{"formula": "In", "sg": "I4/mmm", "case": "(001) surface, 6.8 Å film", "xc": "LDA", "N(E) within ~0.2 eV of EF [states/eV per atom]": 0.545}
{"formula": "TiWN2", "sg": "P-6m2", "case": "(11-20) surface, 7.1 Å film", "xc": "PBEsol", "N(E) within ~0.2 eV of EF [states/eV per atom]": 0.677}
{"formula": "AgAl4", "sg": "C2/m", "case": "(100) surface, 8.2 Å film", "xc": "PBEsol", "N(E) within ~0.2 eV of EF [states/eV per atom]": 0.329}
{"formula": "NbGa3", "sg": "I4/mmm", "case": "(100) surface, 7.7 Å film", "xc": "WC", "N(E) within ~0.2 eV of EF [states/eV per atom]": 0.565}
{"formula": "HfSi", "sg": "P6_3/mmc", "case": "(10-10)-oriented surface, 6.5 Å thick film", "xc": "PBE", "N(E) within ~0.2 eV of EF [states/eV per atom]": 0.324}
{"formula": "RuCu2Al6", "sg": "P-3m1", "xc": "r²SCAN", "N(E) within ~0.2 eV of EF [states/eV per atom]": 0.370}
{"formula": "MoVN2", "sg": "P-3m1", "xc": "PBEsol", "N(E) within ~0.2 eV of EF [states/eV per atom]": 0.467, "mean Fermi speed [10⁵ m/s]": 4.948}
{"formula": "NbTaAsP", "sg": "Imm2", "case": "(0 1 0)-oriented surface, 10.2 Å thick film", "xc": "LDA", "N(E) within ~0.2 eV of EF [states/eV per atom]": 0.568}
{"formula": "CsCl-type AlCo", "case": "(1 1 0)-oriented surface, 10.1 Å thick film", "xc": "WC", "N(E) within ~0.2 eV of EF [states/eV per atom]": 0.593}
{"formula": "CoFe", "sg": "Cmmm", "case": "(010) surface, 12.1 Å film", "xc": "PBE", "N(E) within ~0.2 eV of EF [states/eV per atom]": 0.912, "spin polarization near EF [%]": -63.18, "maximum site-projected spin moment [Bohr magnetons]": 2.845}
{"formula": "VTiO4", "sg": "Cmmm", "case": "(0 1 0)-oriented surface, 13.2 Å thick film", "xc": "PBE", "N(E) within ~0.2 eV of EF [states/eV per atom]": 0.374, "spin polarization near EF [%]": 99.97, "maximum site-projected spin moment [Bohr magnetons]": 0.819}
{"formula": "HfSeTe", "sg": "Cm", "case": "sheet, 2 layers", "xc": "PBE+D3(BJ)", "N(E) within ~0.2 eV of EF [states/eV per atom]": 0.179}
{"formula": "WC-type NbN", "sg": "P-6m2", "case": "(11-20) surface, 5.9 Å film", "xc": "r²SCAN", "N(E) within ~0.2 eV of EF [states/eV per atom]": 0.586}
{"formula": "Co3Pt", "sg": "Pm-3m", "case": "(111) surface, 6.2 Å film", "xc": "r²SCAN", "N(E) within ~0.2 eV of EF [states/eV per atom]": 0.977, "spin polarization near EF [%]": -83.05, "maximum site-projected spin moment [Bohr magnetons]": 2.022}
{"formula": "IrO2", "sg": "P42/mnm", "xc": "RPBE", "N(E) within ~0.2 eV of EF [states/eV per atom]": 0.515}
{"formula": "delta′-Ti2N", "sg": "I41/amd", "case": "(001) surface, 8.9 Å film", "xc": "PBE", "N(E) within ~0.2 eV of EF [states/eV per atom]": 0.579}